Calculated properties

YAlSi2O7 [C2/m] | WC (remark: doubtful) | hole eff. mass (directional harmonic avg.): 2.381 m0
monoclinic Al₆NbTa [C2/m, no. 12] | GGA-PBEsol | cell length a: 9.354 Å | cell parameter along the b axis: 11.48 Å | lattice constant c: 7.656 Å | density: 5.789 g/cm3 | ⟨dNN⟩: 2.704 Å | conventional unit cell angle β: 114.2 °
rhombohedral CuGaInO₄ [R3m, no. 160] | GGA-PBEsol | magnetic moment per atom: 0.14 μ_B/atom
orthorhombic FeTeS [Pmn2₁, no. 31] | PET-OMat-S+D3(BJ) (machine-learned potential) | lowest optical phonon frequency at Γ (imaginary shown as negative): 115.1 cm^-1